Simulation summary

According to RPBE, Cu in fcc Al: grain-boundary diffusion, Σ9 (221)[1-10] symmetric tilt (remark: the same calculation in r2SCAN missed its lab check) has an excess energy of Cu on a substitutional site over the most favorable Cu configuration there of 0.08 eV, an energy difference between the substitutional Cu–vacancy pair on Al sites and the most stable state of Cu there of 0.40 eV and an energy difference between the Cu interstitial or interstitialcy and the most stable state of Cu there of 0.00 eV.
At the RPBE level, Cu in fcc Au: grain-boundary diffusion, Σ9 (221)[1-10] symmetric tilt (remark: the same calculation in r2SCAN missed its lab check) shows an excess energy of Cu on a substitutional site over the most favorable Cu configuration there of 0.00 eV, an energy difference between the substitutional Cu–vacancy pair on Au sites and the most stable state of Cu there of 0.29 eV and an energy difference between the Cu interstitial or interstitialcy and the most stable state of Cu there of 0.24 eV.
According to r²SCAN, Cu diffusion along the [1-100] symmetric tilt boundary with a (11-21) boundary plane in hcp Ru (remark: this method missed its lab check) has an excess energy of Cu on a substitutional site over the most favorable Cu configuration there of 0.00 eV and an energy difference between the substitutional Cu–vacancy pair on Ru sites and the most stable state of Cu there of 1.79 eV.